Computed values

According to SevenNet-l3i5 (machine-learned potential), a (0001)-oriented surface of CoCu intermetallic (No. 166) (16.4 Å film) has a specific surface energy of 1.1 J/m2.